First-principles data

Cu(111) (clean) vs. a-SiO2 (4.1 OH nm⁻²), initial uptake of (cyclopentadienyl)tris(dimethylamido)hafnium after the inhibitor acetic acid (100 Pa; a layer with a one-molecule gap in each cell wherever it stays), precursor supplied at 10 Pa
functional: transition-state theory on optB88-vdW//r2SCAN+rVV10 (no better than guessing on published processes)
remark: r2SCAN+rVV10 missed its lab check on sticking probabilities; first steps on ideal surfaces, not a film's selectivity; one patch of a glass that a learned potential made; the slab has a lower form; this approach missed its lab check on selectivity; uptake on Cu(111) is rough; uptake on SiO2 is rough
decadic logarithm of the uptake rate ratio r(Cu(111))/r(SiO2) at 150 °C: -8.0